Calculations on W-site B in amorphous Ta₄₀W₃₅Si₂₅ (mean across local environments, one per site) with PBEsol on r²SCAN geometries (remark: not checked against measurements; a learned potential made the glass; only 1 site gave a value; sites were chosen for an easy hop of the host's atom) yield a solute–vacancy binding energy for an adjacent W vacancy (positive = attraction) of 0.66 eV and an E_a(vacancy hop) − E_a(W self-hop), from barrier difference minus vacancy binding of -1.82 eV.

Calculations on W-site Re in amorphous W₆₄B₂₀N₁₆ (mean across local environments, one per site) with RPBE on r²SCAN geometries (remark: not checked against measurements; a learned potential made the glass; sites were chosen for an easy hop of the host's atom) yield a solute–vacancy binding energy for an adjacent W vacancy (positive = attraction) of -0.24 eV, a migration energy for exchange with a neighbouring W vacancy of 0.70 eV and an E_a(vacancy hop) − E_a(W self-hop), from barrier difference minus vacancy binding of 0.19 eV.

Calculations on W-site Zn in amorphous W₅₀Si₂₀N₃₀ (mean across local environments, one per site) with RPBE on r²SCAN geometries (remark: not checked against measurements; a learned potential made the glass; some hops differ from the host atom's; only 2 sites gave a value; sites were chosen for an easy hop of the host's atom) yield a solute–vacancy binding energy for an adjacent W vacancy (positive = attraction) of 0.27 eV and an E_a(vacancy hop) − E_a(W self-hop), from barrier difference minus vacancy binding of -1.72 eV.

Calculations on In on W's site in amorphous Ta40W35Si25 (mean over sites) with r2SCAN (remark: not checked against measurements; a learned potential made the glass; only 1 site gave a value; sites were chosen for an easy hop of the host's atom) yield a solute–vacancy binding energy for an adjacent W vacancy (positive = attraction) of 0.09 eV, a migration energy for exchange with a neighbouring W vacancy of 1.07 eV and an E_a(vacancy hop) − E_a(W self-hop), from barrier difference minus vacancy binding of -1.79 eV.